Task: estimate the rev-vdW-DF2 result for benzotriazole adsorbed on TiN(111), with a full layer of O in the places of the next N (coverage 1.08 per nm², intact) (remark: not checked against measurements; an idealized termination; a bond of the surface opens).
Answer: energy of adsorption, negative when adsorption is favorable -0.75 eV

Task: estimate the r²SCAN result for an O atom (bonded to 2 Ga and 1 Zn; 3.89 Å from the defect) at interstitial H (charge +1; as a hydroxyl; nearest metals Ga at 2.2 Å, Ga at 2.3 Å, Ga at 2.6 Å, Ga at 2.8 Å and Ga at 3.4 Å) in amorphous GaZnO_x (Ga/Zn = 2/1) (remark: such values missed their lab check; a learned potential made the glass).
Answer: ¹⁷O quadrupolar coupling constant C_Q 4.42 MHz and EFG tensor asymmetry 0.04

Q: What does PBE0-D3(BJ) give for the gas-phase reaction HfF4(C2H4) → HfF4 + C2H4?
A: The r(Hf-C), leaving ligand, reactant geometry is 3.002 Å, the overall Wiberg-Mayer bond order between the leaving ligand and the rest of the complex is 0.18, the Σq_Bader over the atoms of the leaving ligand, reactant state is 0.06 e and the non-ZPE-corrected dissociation energy to fragments in their unrelaxed geometries is 50 kJ mol⁻¹.

Q: What does PBE0-D3(BJ)//ωB97X-D3(BJ) give for the gas-phase dissociative electron attachment e⁻ + Zr(NEtMe)2 → Zr(NEtMe)⁻ + NEtMe (remark: not checked against measurements; a ground state's spin is unsure)?
A: The thermochemical threshold Eth(0 K) is 3.32 eV.

Q: What does r²SCAN give for substitutional Al on the Sc site at a superlattice intrinsic stacking fault on the (111) plane in Al3Sc (No. 221) (1/3[-1-12] translation across the fault plane)?
A: The Q_Bader(Al), site nearest the fault plane is 0.08 e, the nearest-neighbour distance of Al at the site closest to the fault plane is 2.797 Å, the QTAIM charge of Al at a site remote from the fault is 0.18 e, the Al nearest-neighbour distance far from the fault plane is 2.84 Å and the relaxation volume far from the fault is -0.9 Å³.

Task: estimate the PBE0-D3(BJ)/SMD//B3LYP-D4 result for the aqueous cleavage of the Si-N bond of Si(NH2)2-NH in the ring Si(NH2)2NH(SiH2NH) (a cluster model of silicon nitride) by F⁻ (associative attack at 1 molar etchant, with 3 more water molecules included explicitly) (remark: this method missed its lab check; ωB97M-V's Si-N barriers are far below those from measured etch rates).
Answer: effective activation Gibbs energy at 25 °C (maximum rise above the lowest preceding minimum, reactants included) 57.3 kJ mol⁻¹ and log10 of the Eyring rate constant per bond (s⁻¹) at 25 °C and 1 M etchant 2.8

Task: estimate the transition-state theory on rev-vdW-DF2//r²SCAN+rVV10 result for the reaction PH2C(CH3)3(g) → PHC(CH3)3* + H* (dissociative adsorption) at two neighbouring rebonded atoms at a step's foot (bare Si and bare Si) on otherwise H-covered Si(001)-2×1 with rebonded SB steps (4.73 nm² cell) (remark: r2SCAN+rVV10 missed its lab check on barriers).
Answer: log10(k/s⁻¹) from the adsorbed state at 400 °C 12.0, log10(k/s⁻¹) from the adsorbed state at 600 °C 12.2, log10(k/s⁻¹) from the adsorbed state at 800 °C 12.3 and log10(k/s⁻¹) from the adsorbed state at 1000 °C 12.5

Task: estimate the r²SCAN result for an ordered alloy formed by replacing 1 out of every 8 Ga atoms with Be in AsGa (No. 216) (neutral Ga7BeAs8 supercell, space group F-43m, (111)[11-2] shear, all other stress components relaxed) (remark: on a k-mesh that may miss the band edges).
Answer: computed band gap at 0% shear strain (highest occupied to lowest unoccupied level, zero if the dopant adds carriers) 0.00 eV, computed band gap at 1.4% shear strain (highest occupied to lowest unoccupied level, zero if the dopant adds carriers) 0.00 eV, computed band gap at 3.5% shear strain (highest occupied to lowest unoccupied level, zero if the dopant adds carriers) 0.00 eV, computed band gap at 7% shear strain (highest occupied to lowest unoccupied level, zero if the dopant adds carriers) 0.00 eV, computed band gap at 10.5% shear strain (highest occupied to lowest unoccupied level, zero if the dopant adds carriers) 0.00 eV and computed band gap at 14% shear strain (highest occupied to lowest unoccupied level, zero if the dopant adds carriers) 0.00 eV

Task: estimate the PBE0-D3(BJ)//ωB97X-D3(BJ) result for the gas-phase electron-impact dissociative ionization e + Mo(CO)4(NH3) → Mo(CO)3(NH3)⁺ + CO + 2e (remark: not checked against measurements).
Answer: thermochemical threshold Eth(0 K) 8.90 eV

Q: What does r²SCAN give for Mo (Im-3m) (in tension along [110], other stresses relaxed)?
A: The lateral strain in the [001] direction at 15% elongation is -2.1 %, the lateral strain in the [001] direction at 17.5% elongation is -2.5 % and the lateral strain in the [001] direction at 20% elongation is -2.7 %.

Task: estimate the transition-state theory on HSE06-D3(BJ)//r²SCAN+rVV10 result for the etch step (*O)SiCl3 + HF(g) → *OH + SiCl3F(g) (HF breaking the last Si-O back bond; once the site has reacted with 2 HCl) on a-SiO2 with 4.1 surface OH sites per nm² (reacting Si: initial d(Si-O) = 1.61 Å, d(Si-Cl) = 2.01, 2.03, 2.04 Å, 1.61 Å bond broken, 1.45 nm² supercell) (remark: r2SCAN+rVV10 missed its lab check on barriers; one patch of a glass that a learned potential made; one site of one small amorphous model; the surface is metastable, as it has a lower form).
Answer: log₁₀ of the barrier-crossing rate (s⁻¹ per free site) from the gas phase at 25 °C and 1 Torr -12.2, log₁₀ of the barrier-crossing rate (s⁻¹ per free site) from the gas phase at 250 °C and 1 Torr -6.0, log₁₀ of the barrier-crossing rate (s⁻¹ per free site) from the gas phase at 600 °C and 1 Torr -2.6, log10(k/s⁻¹) for barrier crossing from the adsorbed state at 25 °C -11.7, log10(k/s⁻¹) for barrier crossing from the adsorbed state at 250 °C -1.4 and log10(k/s⁻¹) for barrier crossing from the adsorbed state at 600 °C 4.1

Task: estimate the HSE06 on r²SCAN geometries result for an O atom (bonded to 2 In and 1 Ga; 3.85 Å from the defect) at an O vacancy (charge 0; the missing O was bonded to 2 In, 1 Ga and 1 Zn; nearest metals In at 1.8 Å, Zn at 1.9 Å, Ga at 2.2 Å, In at 2.7 Å and Zn at 3.2 Å) in amorphous-phase InGaZnO4 (remark: such values missed their lab check; a learned potential made the glass).
Answer: ¹⁷O quadrupolar coupling constant C_Q 5.76 MHz

Task: estimate the PBE0-D3(BJ) result for the gas-phase reaction ZnMe(OH) → ZnMe + OH (remark: not checked against measurements).
Answer: enthalpy of bond dissociation at 298 K 411.1 kJ mol⁻¹ and reaction entropy at a temperature of 298 K and a pressure of 1 bar 130 J/(mol K)

Task: estimate the ωB97M-V//ωB97X-D3(BJ) result for gaseous MnOF2 (name: difluorooxomanganese).
Answer: negative-ion energy change on relaxing from the neutral's geometry -0.86 eV

Q: What does a mean-field microkinetic model on rev-vdW-DF2 (worse than guessing on published processes) give for thermally activated (plasma-free) ALD of Mo3Si on Mo3Si(110) with Si termination, half-cycles in the order Mo(CO)6, SiH3CH3 (doses: 10 Pa for 2 s then 100 Pa for 10 s, with 5 s purges) (remark: this model missed its lab check; growth from the precursor alone may be false; the model has no sink for the precursor's carbon, so any that stays limits growth; saturation is unsure, as dense layers rebuild the surface; no growth of Mo3Si, with solid C favoured; that may be false, as this functional puts deposition too far uphill; not yet steady)?
A: The net Mo atom uptake per ALD cycle at 200 °C is 0.00 atoms/nm² and the net Si atom uptake per ALD cycle at 200 °C is 0.00 atoms/nm².

Task: estimate the ωB97M-V//ωB97X-D3(BJ) result for the gas-phase dissociation Ga(OMe)2⁻ → Ga(OMe) + OCH3⁻ (remark: not checked against measurements).
Answer: E_diss at 0 K 2.18 eV